At the r²SCAN+rVV10 level, a 6-layer stack of BN in Ab Ca Ab Bc Ab Bc stacking (site letters run upward through the stack, cations lowercase and anions uppercase) shows an a (fixed at the monolayer value) of 2.498 Å, a change in electrostatic potential from the bottom vacuum to the top vacuum of 125.2 mV and a perpendicular 2D polarization P_⊥ (positive from bottom to top) of 1.109 pC/m. At the rev-vdW-DF2 level, a bilayer of GaSe-type GaInS2 (S-Ga-In-S from the bottom) on GaSe-type GaInS2 (S-In-Ga-S from the bottom) sliding from AbbA BccB to AbbA CaaC stacking (site letters run upward through the stack, cations lowercase and anions uppercase) (remark: not checked against measurements) shows an a (fixed at the monolayer value) of 3.734 Å, a change in electrostatic potential difference across the slab (vacuum above minus vacuum below) of 13.1 mV, a half the magnitude of the change in 2D out-of-plane polarization on switching of 0.058 pC/m, a critical shear stress for interlayer sliding of 330 MPa, a monolayer 2D elastic constant C11 of 68.9 N/m and a monolayer 2D elastic constant C12 of 17.7 N/m. At the optB86b-vdW level, a bilayer of WSiGeN4 (N-Ge-N-W-N-Si-N from the bottom) on MoSi2N4 sliding from AbBcBbA BaAcAaB to AbBcBbA CbBaBbC stacking (sites lettered from the bottom, anions in capitals, strained to a common lattice) (remark: not checked against measurements) shows an in-plane lattice parameter a of 2.929 Å, a change in electrostatic potential difference across the slab (vacuum above minus vacuum below) of -86.3 mV, a half the magnitude of the change in 2D out-of-plane polarization on switching of 0.382 pC/m and a peak interlayer shear stress (out of AbBcBbA BaAcAaB stacking) of 1032 MPa. At the rev-vdW-DF2 level, a parallel bilayer of CdI2-type ZnI2 sliding from AbC AbC to AbC BcA stacking (site letters run upward through the stack, cations lowercase and anions uppercase) (remark: not checked against measurements) shows an a (fixed at the monolayer value) of 4.040 Å.